First-principles data

With DFT (r2SCAN), we obtain for Mg2V2O7 (space group P-1) (-3% biaxial strain in the (010) plane) a strain energy per atom of 12.38 meV per atom and a mean in-plane stress σ$_{∥}$ (positive = tensile) of -5.519 GPa.

With HLE16, we obtain for BaSnZr$_{2}$O$_{6}$ (space group Imm2) a calculated minimum direct band gap of 3.059 eV.

Calculations on MgAg$_{2}$GeS$_{4}$ (space group I$\bar{4}$2m) with PET-OMAD-S (machine-learned potential) yield a cell volume per atom of 21.8 Å3/atom.

With DFT (r2SCAN), we obtain for MnNiF$_{6}$ (space group R$\bar{3}$) an E$_{form}$ of -2.53 eV/atom.

Calculations on AuCuInGaTe$_{3}$Se (space group P1) with DFT (r2SCAN) (remark: doubtful: this method may have relaxed the cell to another structure than the given one) yield a maximum zone-centre vibrational frequency of the computational cell of 226.1 cm⁻¹.

With hybrid DFT (HSE06), we obtain for ZrIrCu (space group Cmcm) (20 GPa) a lowest zone-center optical phonon frequency (negative if imaginary) of 93.18 cm⁻¹.

With DFT (r2SCAN), we obtain for BeZnS2 (space group Pmn21) an ε$_{∞}$ (isotropic average) of 5.216 and a n$_{∞}$ (orientational average) of 2.284.

With DFT-PBEsol, we obtain for CaLaAgSe3 (space group P21/m) a lowest zone-center optical phonon frequency (negative if imaginary) of 48.12 cm⁻¹.